Calculated properties

- SrLaPt₂P₂ (#194), neutral O at an interstitial site (Oᵢ), 36-atom cell, from the pure elements: r²SCAN defect formation energy -2.92 eV
- LaCoGeN (#129), neutral O at an interstitial site (Oᵢ), 32-atom cell, from the pure elements: OFR2 (remark: doubtful: it includes the strain energy of another functional's geometry) defect formation energy -2.36 eV